Simulation summary

Experiment gives unstrained SrCl2 (Fm-3m) a static permittivity of 9.19 (298 K). When fluorite-type SrCl2 in Fm-3m (-2% biaxial strain in the (001) plane) is calculated with PBE, the static dielectric constant is 7.9.